First-principles data

Q: What does WC give for ZrCrN2 (space group P-6m2) (remark: doubtful)?
A: The DOS near E_F (about ±0.2 eV) is 0.456 states/eV per atom.

Task: estimate the PBEsol+D3(BJ) result for PbSe (space group F-43m) (remark: doubtful: the cell is unstable against strain in DFT).
Answer: second-order elastic constant C11 36.35 GPa, second-order elastic constant C12 37.03 GPa and second-order elastic constant C44 -10.77 GPa

Task: estimate the SevenNet-l3i5 (machine-learned potential) result for TiTaCo₆ (space group P4/mmm, tetragonal) (ε_[100] = +3.6%, uniaxial).
Answer: strain energy 5.403 meV per atom and uniaxial stress (tension positive) 4.232 GPa

Q: What does GGA-PBEsol give for Si₄C₃Ge (space group Pm, monoclinic) ((001)-plane biaxial strain: +2%)?
A: The longest Si bond length in the first coordination shell is 2.303 angstrom and the (001) out-of-plane strain is -1.223 %.